{"formula": "tetragonal Nb₂VRh", "sg": "No. 131", "xc": "r2SCAN meta-GGA", "plasma frequency [eV]": 3.26, "rms Fermi velocity [×10⁵ m/s]": 2.89, "resistivity times mean free path [×10⁻¹⁶ Ω m²]": 14.9, "lowest plasma frequency [eV]": 2.58, "highest plasma frequency [eV]": 3.55, "resistivity times mean free path along best axis [×10⁻¹⁶ Ω m²]": 13.0}